DFT results

r²SCAN gives RuCo2Cu (I-4m2) a cell parameter a of 3.656 Å and a length of lattice vector c of 7.230 Å.